Calculated properties

cyclic C(CHCH2)CHCHCHCHCH adsorbed on the Ru(10-11) surface by detailed balance with unit sticking on r2SCAN+rVV10//rev-vdW-DF2 (remark: the same calculation in rev-vdW-DF2 missed its lab check on binding energies) → log10 of the desorption rate constant in s⁻¹ (200 °C) -29.2, log10 of the desorption rate constant in s⁻¹ (300 °C) -20.6, log10 of the desorption rate constant in s⁻¹ (400 °C) -14.7
adsorbed Al(acac)(CH3)2 on molybdenum (321), acac: acetylacetonate by detailed balance with unit sticking on r2SCAN+rVV10//rev-vdW-DF2 (remark: the same calculation in rev-vdW-DF2 missed its lab check on binding energies; some starts fell apart, so it may be short-lived) → log10 of the desorption rate constant in s⁻¹ (200 °C) -23.6, log10 of the desorption rate constant in s⁻¹ (300 °C) -16.0, log10 of the desorption rate constant in s⁻¹ (400 °C) -10.6